Computed values

With DFT-PBEsol, we obtain for B2 MnRh a mean spin polarisation of the phonon-limited current of -6 %, a maximum current spin polarization in any direction (electron–phonon scattering only) of 6 %, a magnitude of the mean spin polarization P of the phonon-limited conductivity of 6 % and a lowest principal resistivity ρ_min at 300 K (phonon scattering only) of 6.60 μΩ·cm.
Calculations on Ge2P4Sr3 (P21/c, #14) with DD-r2SCANH with spin-orbit coupling yield a calculated VBM–CBM gap of 1.66 eV.